Simulation summary

When a (010)-oriented film of MnPdTe4 (~8 Å thick ({11-20} of the parent hexagonal lattice), outermost Mn replaced by Ni) is calculated with PBEsol (remark: doubtful), the average DOS within approximately ±0.2 eV of the Fermi level is 0.594 states/eV per atom.

When L12 NbRh3(111) surface (film thickness 6.7 Å) is calculated with HSE06, the average DOS within approximately ±0.2 eV of the Fermi level is 0.723 states/eV per atom.

When Ca2PdCuAl4 (#38) is calculated with PBEsol, the average DOS within approximately ±0.2 eV of the Fermi level is 0.405 states/eV per atom, the Voigt–Reuss–Hill shear modulus is 41.88 GPa, the Young's modulus E in the Hill approximation is 103.0 GPa, the Poisson's ratio (Voigt–Reuss–Hill average) is 0.230, the longitudinal wave velocity of the polycrystalline aggregate is 5.515 km/s and the S-wave velocity of the polycrystalline material is 3.268 km/s.

When PtAu5Cu6(001) surface (#71) (film thickness 17.7 Å) is calculated with HSE03, the average DOS within approximately ±0.2 eV of the Fermi level is 0.223 states/eV per atom.

When IrCuZnGa (I-4m2) is calculated with PBEsol, the average DOS within approximately ±0.2 eV of the Fermi level is 0.308 states/eV per atom, the average electron speed at the Fermi level is 7.234 10⁵ m/s, the Voigt–Reuss–Hill shear modulus is 59.13 GPa, the Young's modulus E in the Hill approximation is 160.6 GPa, the second-order elastic constant C11 is 236.4 GPa and the second-order elastic constant C12 is 152.2 GPa.

We ran HSE06 on a (0001) film of Mn3Fe (about 12 Å thick ({0001} on the underlying hexagonal axes)) and found that its average DOS within approximately ±0.2 eV of the Fermi level is 0.555 states/eV per atom.

We ran PBEsol+SOC on FePdAl2 (#123) and found that its average DOS within approximately ±0.2 eV of the Fermi level is 0.296 states/eV per atom.

We ran HSE06 on YPt3As (#107) and found that its average DOS within approximately ±0.2 eV of the Fermi level is 0.326 states/eV per atom.

When Rh6Al2B(111) surface (#225) (film thickness 18.0 Å) is calculated with optB88-vdW, the average DOS within approximately ±0.2 eV of the Fermi level is 0.718 states/eV per atom.

When Li2ZnSi(0001) surface (#194) (film thickness 12.2 Å) is calculated with MS-PBEl, the average DOS within approximately ±0.2 eV of the Fermi level is 0.088 states/eV per atom.

We ran r2SCAN on Zr4CSb2As(11-20) surface (#164) (film thickness 7.2 Å) and found that its average DOS within approximately ±0.2 eV of the Fermi level is 0.549 states/eV per atom.

We ran LDA on Nb2Se3 (#156) and found that its average DOS within approximately ±0.2 eV of the Fermi level is 0.489 states/eV per atom.

We ran r2SCAN on SrPdNiSb2(100) surface (#129) (film thickness 6.8 Å) and found that its average DOS within approximately ±0.2 eV of the Fermi level is 0.738 states/eV per atom.

We ran PBEsol on Hf2Ti3CN4(110) surface (#107) (film thickness 6.5 Å) and found that its average DOS within approximately ±0.2 eV of the Fermi level is 0.345 states/eV per atom.

When the (100) surface of Nb8V2Mo (C2/m) (22.6 Å film) is calculated with HSEsol, the average DOS within approximately ±0.2 eV of the Fermi level is 1.014 states/eV per atom.

When Mg4HfAg5 (#123) is calculated with WC, the average DOS within approximately ±0.2 eV of the Fermi level is 0.459 states/eV per atom.

We ran vdW-DF-C09 on CaHfIr(100) surface (#129) (film thickness 6.7 Å) and found that its average DOS within approximately ±0.2 eV of the Fermi level is 1.030 states/eV per atom.

We ran r2SCAN on lanthanum ytterbium oxide perovskite(100) surface (film thickness 12.0 Å) (remark: 4f levels left out) and found that its average DOS within approximately ±0.2 eV of the Fermi level is 1.748 states/eV per atom.

When the (010) surface of Au3Ge2 (P-1) (15.8 Å film) is calculated with HSE06 (remark: doubtful), the average DOS within approximately ±0.2 eV of the Fermi level is 0.328 states/eV per atom.

We ran r2SCAN on a (111) film of K2TcCl6 (about 11 Å thick, with Cs for the outermost K) and found that its average DOS within approximately ±0.2 eV of the Fermi level is 1.353 states/eV per atom.

We ran r2SCAN on a (100)-oriented film of NbPd (thickness: approx. 9 Å, indexing: ordered cell) and found that its average DOS within approximately ±0.2 eV of the Fermi level is 0.985 states/eV per atom.

When TiCo2Ge(110) surface (#225) (film thickness 4.1 Å) is calculated with PBEsol, the average DOS within approximately ±0.2 eV of the Fermi level is 0.856 states/eV per atom and the largest local spin magnetic moment μ_spin is 0.000 Bohr magnetons.

When chromium monogermanide(10-10) surface (#191) (film thickness 18.6 Å) is calculated with HISS, the average DOS within approximately ±0.2 eV of the Fermi level is 0.351 states/eV per atom.

When MnP-type platinum silicide(110) surface (film thickness 7.6 Å) is calculated with PBEsol, the average DOS within approximately ±0.2 eV of the Fermi level is 0.368 states/eV per atom.

When the (110) surface of Hf2FeCu (Fm-3m) (4.5 Å film) is calculated with r2SCAN+rVV10, the average DOS within approximately ±0.2 eV of the Fermi level is 0.946 states/eV per atom, the spin polarization near the Fermi level is -22.13 % and the largest local spin magnetic moment μ_spin is 1.740 Bohr magnetons.

We ran PBEsol on Y3CBi(100) surface (#127) (film thickness 6.9 Å) and found that its average DOS within approximately ±0.2 eV of the Fermi level is 0.866 states/eV per atom.

When a (110)-oriented film of MgCu2In (~11 Å thick) is calculated with PBEsol, the average DOS within approximately ±0.2 eV of the Fermi level is 0.296 states/eV per atom.

When SrAgGe3(100) surface (#107) (film thickness 9.1 Å) is calculated with PBEsol (remark: doubtful), the average DOS within approximately ±0.2 eV of the Fermi level is 0.264 states/eV per atom.

We ran HSE06 on Sr2In2Al (#12) and found that its average DOS within approximately ±0.2 eV of the Fermi level is 0.372 states/eV per atom.

When W4Mo(100) surface (#87) (film thickness 10.6 Å) is calculated with HSE06, the average DOS within approximately ±0.2 eV of the Fermi level is 0.473 states/eV per atom.

When a (110)-oriented film of CaLaPdAu (around 10 angstroms thick, outermost gold swapped out for copper) is calculated with r2SCAN, the average DOS within approximately ±0.2 eV of the Fermi level is 0.751 states/eV per atom.

We ran HSE06 on the (110) surface of Ta8Au (I4/mmm) (6.8 Å film) and found that its average DOS within approximately ±0.2 eV of the Fermi level is 0.893 states/eV per atom.